DFT results

| Crystal | Case | Method | Remark | Result |
|---|---|---|---|---|
| Si(111) with each topmost Si atom capped by a single H | band of the symmetric C-H stretch of CH3 bonded to N (3 modes per cell) at the reacting site after the step Si-H* + Hf(NEtMe)4 → Si-Hf(NEtMe)3* + HNEtMe, 1.2 nm² cell | rev-vdW-DF2 | the product may have lower forms | intensity-weighted ⟨ν̃_harm⟩ 2857 cm⁻¹ |
| trimethylsilylated α-cristobalite SiO2(101) (2.4 OSiMe3/nm², 2.4 OH/nm²) | band of the O-H stretch of OH bonded to Si (3 modes per cell), 1.6 nm² cell | r2SCAN+rVV10 | such values missed their lab check in r2SCAN+rVV10; one of several forms of this termination | intensity-weighted ⟨ν̃_harm⟩ 3790 cm⁻¹; anharmonic frequency (Morse estimate) 3603 cm⁻¹; harmonic band position after H → D exchange 2761 cm⁻¹ |